First-principles data

## (OH + H)/Si₀.₅Ge₀.₅(100) (Si–OH and Ge–H on each dimer, alternate sides of the row), I atom (bonded to Si of the surface) of reacted SiH2I2 (split into H2ISi (on Ge) and I (on Si)), surface coverage 0.82 nm⁻²
r2SCAN ΔSCF on r2SCAN+rVV10 geometries results
remark: its lab check passed, but had no case like this; one random arrangement of the alloy; other products may be lower
core-level I 3d5/2 binding energy (from the vacuum level of the adsorbate-free surface, calibrated to one measured line): 624.23 eV

## Ir(111) (clean surface), I atom (bonded to Ti, and to 2 Ir of the surface; one of 2 alike) of intact adsorbed TiI4, surface coverage 0.98 nm⁻²
RPBE ΔSCF on r2SCAN+rVV10 geometries results
remark: its lab check passed, but had no case like this; partly dissociated, with a bond stretched by over 18%; at best metastable, as a reacted form is lower
core-level I 3d5/2 binding energy (from the Fermi level, calibrated to one measured line): 619.73 eV

## amorphous HfO2 with 6.7 OH per nm², I atom (bonded to Hf of the surface; accepting an H bond from O) of reacted SiI4 (split into I3Si (on O) and I (on Hf)), coverage 0.84 per nm²
PBEsol ΔSCF on r2SCAN+rVV10 geometries results
remark: its lab check passed, but had no case like this; one small patch, and a learned potential made the glass; other products may be lower
core-level I 3d5/2 binding energy (from the vacuum level of the adsorbate-free surface, calibrated to one measured line): 622.93 eV

## distorted cubic TaN(100) without adsorbates, I atom (bonded to Si, and to Ta of the surface; one of 2 alike) of intact adsorbed SiH2I2, surface coverage 0.65 nm⁻²
RPBE ΔSCF on r2SCAN+rVV10 geometries results
remark: its lab check passed, but had no case like this; the thin slab distorts; the surface is metastable, as it has a lower form; the slab is probably too thin, so it may be 0.4 eV off; at best metastable, as a reacted form is lower
core-level I 3d5/2 binding energy (from the Fermi level, calibrated to one measured line): 620.41 eV

## bare monoclinic ZrO2(-111), I atom (bonded to 2 Zr of the surface) of reacted TiI4 (split into I3Ti (on O and Zr) and I (on Zr)), coverage 0.75 per nm²
r2SCAN ΔSCF on r2SCAN+rVV10 geometries results
remark: its lab check passed, but had no case like this; other products may be lower
core-level I 3d5/2 binding energy (from the vacuum level of the adsorbate-free surface, calibrated to one measured line): 623.87 eV

## amorphous SiO2 with 4.1 OH per nm², I atom (in a molecule with no bond to the surface; bonded to Si; one of 4 alike) of intact adsorbed SiI4, coverage 0.69 per nm²
r2SCAN ΔSCF on r2SCAN+rVV10 geometries results
remark: its lab check passed, but had no case like this; one small patch, and a learned potential made the glass; the surface is metastable, as it has a lower form
core-level I 3d5/2 binding energy (from the vacuum level of the adsorbate-free surface, calibrated to one measured line): 625.85 eV

## Co(0001) (clean surface), I atom (bonded to Si, and to 2 Co of the surface; one of 2 alike) of intact adsorbed SiH2I2, surface coverage 1.19 nm⁻²
r2SCAN ΔSCF on r2SCAN+rVV10 geometries results
remark: its lab check passed, but had no case like this; at best metastable, as a reacted form is lower
core-level I 3d5/2 binding energy (from the Fermi level, calibrated to one measured line): 620.74 eV

## Rh(111) (clean surface), I atom (bonded to Ti, and to 2 Rh of the surface) of intact adsorbed TiI4, surface coverage 1.01 nm⁻²
PBEsol ΔSCF on r2SCAN+rVV10 geometries results
remark: its lab check passed, but had no case like this; partly dissociated, with a bond stretched by over 18%; at best metastable, as a reacted form is lower
core-level I 3d5/2 binding energy (from the Fermi level, calibrated to one measured line): 619.86 eV

## bare Ge(100) p(2×2) surface with tilted dimers, I atom (bonded to Hf) of intact adsorbed HfI4, surface coverage 0.78 nm⁻²
r2SCAN ΔSCF on r2SCAN+rVV10 geometries results
remark: its lab check passed, but had no case like this; less sure, as electrons probably drifted into a level that the hole pulls down; a charge-transfer final state, so the main line may lie higher
core-level I 3d5/2 binding energy (from the vacuum level of the adsorbate-free surface, calibrated to one measured line): 624.55 eV